DFT results

[rev-vdW-DF2] TaWTe4 (space group P-6m2, hexagonal), neutral Ta vacancy (VTa), 24-atom cell: mean outward shift of the defect site's first shell of neighbours = 0.022 Å, largest shift of a host atom = 0.120 Å